{"compound": "layered LiCrO2", "space_group": "R-3m", "method": "HSE", "calculated band gap [eV]": 4.13}
{"compound": "BeMn3Se4", "space_group": "Cm", "method": "HSEsol", "mean electron effective mass [electron masses]": 0.32}